Calculations on a near-interface S vacancy complexed with 2 H atoms at a-HfO$_{2}$/monolayer WS$_{2}$ (1.5 Å inside the WS$_{2}$ monolayer, measured from interface 1) with HSE06+D3(BJ) (remark: one site in one model; this method missed its lab check) yield a 183W isotropic hyperfine interaction at the main spin-bearing atom, charge state -1 of -29.9 MHz.